HfPd5Cu2 [C2/m], neutral Cu vacancy, 32-atom cell | r²SCAN | average outward displacement of the defect's nearest neighbors: -0.021 Å | maximum host-atom displacement Δr_max: 0.050 Å